Crystal, Symmetry, System, Theory, Remark, Result
the gas-phase dissociative electron attachment e⁻ + SiMeCl2 → SiMeCl⁻ + Cl, -, -, B2GP-PLYP-D3(BJ)//ωB97X-D3(BJ), not checked against measurements, thermochemical threshold energy at 0 K 2.56 eV
the reaction WCl6* + H* → WCl5* + HCl* on Si-terminated tetragonal WSi2(112), -, -, RPBE//rev-vdW-DF2, "only an estimate, as no saddle converged", activation barrier from the separately adsorbed reactants 1.22 eV
4-layer MoS2 slab with the stacking sequence AbA/BaB/AcA/CaC, -, "sites lettered from the bottom, anions in capitals", optB86b-vdW, not checked against measurements, spacing between the facing atomic planes of layers 1 and 2 (from the bottom) 3.060 Å; spacing between the facing atomic planes of layers 2 and 3 (from the bottom) 3.038 Å; spacing between the facing atomic planes of layers 3 and 4 (from the bottom) 3.059 Å
Ga-Y co-doped wurtzite AlN with 8.33% Ga and 8.33% Y on the cation sites, -, "stress-free, one quasi-random Al40Ga4Y4N48 cell", DFT (PBEsol), -, static permittivity perpendicular to c (at fixed strain) 9.18; static permittivity along c (at fixed strain) 10.86
CuAl, C2/m, "randomly placed Cu atoms on Al sites, 3.0 per 100 lattice sites, or 6% of the Al sites", DFT (PBEsol), -, shortest distance from Al to the nearest Al 2.78 Å; shortest distance from Al to the nearest Cu 2.33 Å; shortest distance from Cu to the nearest Cu 2.38 Å
Si(100)-2×1 fully covered by H-Si-Si-H dimers, -, "one impact of a neutral 25 eV Ar atom, incident along the normal, on a line that passes 0.35 Å from H 1.4 Å above the top and 0.28 Å from Si at the top, slab at 0 K, depths below the host's highest atom, negative above it", r²SCAN molecular dynamics, "one trajectory, not a mean", kinetic energy of the slab (at 1.2 fs) 0.00 eV; kinetic energy of the slab (at 7.1 fs) 0.00 eV; kinetic energy of the slab (at 13.1 fs) 0.09 eV; kinetic energy of the slab (at 19.6 fs) 2.01 eV; kinetic energy of the slab (at 26 fs) 3.03 eV; kinetic energy of the slab (at 33.2 fs) 6.92 eV
Mo at the coincidence interface of Ru(0001) with Al-terminated α-Al2O3(0001), -, "one solute atom per 0.76 nm², matched at 3:1 surface cells, rotated by 30°, Al2O3 strained by -1.6% and -1.6%", DFT (r2SCAN), "not checked against measurements; an idealized interface, with no sites tried inside the Al2O3; the cell's two interfaces act on each other across the thin layer", segregation energy from a substitutional site in bulk Ru (negative if bound) (most stable site) -0.37 eV
W at the bcc Mo Σ11 (332)[1-10] symmetric tilt boundary, -, one solute atom per 0.93 nm², RPBE, only its sign in r2SCAN was checked against measurements, Rice-Wang change in the work of separation per solute atom (negative if embrittling) (solute at its most stable site on either fracture surface) 0.00 eV